Computed values

Fe6CoPt2Mn intermetallic [P4mm] was studied in SevenNet-0 (machine-learned potential) (remark: without LO-TO splitting), where its top zone-centre optical mode equals 312 cm^-1.